Compound & Symmetry & Case & Theory & Remark & Result & experiment \\
\hline
SnGe2Sb2Te6 & R3m, no. 160 & - & rev-vdW-DF2 & - & length of lattice vector a 4.289 Å; cell length c 63.97 Å; crystallographic density Dx 6.224 g/cc; mean NN distance 2.963 Å & - \\
ZnMg2O3 & P-3m1, no. 164 & uniaxial strain ε = +1% along [0001] & rigid-ion Morse (force field) & - & volume 9.4 Å³ per atom & - \\
rock-salt LaP & Fm-3m & +3% biaxial strain in the (001) plane & PBEsol & doubtful & N(E) within ~0.2 eV of EF 0.101 states/eV per atom & - \\
Zn2CdMgS4 & Pm, no. 6 & - & MACE-MPA-0+D3(BJ) (machine-learned potential) & - & volume 21.5 Å³ per atom & - \\
VTaSi2 & Cmmm & - & LDA & doubtful & N(E) within ~0.2 eV of EF 0.600 states/eV per atom & - \\
chalcopyrite CdGeAs2 & - & biaxial ε∥ = -0.75%, (001) plane & r²SCAN & doubtful: the gap is so narrow that the bands may be crossed or inverted & calculated minimum vertical band gap 0.139 eV & unstrained CdGeAs2 (I-42d): band gap 0.54 eV (298 K) \\
CdMg2PI2Cl & P4/mmm, no. 123 & - & PBE & - & E_f -0.73 eV/atom & - \\
MoSeTe & - & isolated sheet & PET-OMat-S (machine-learned potential) & - & E_f -0.38 eV/atom & - \\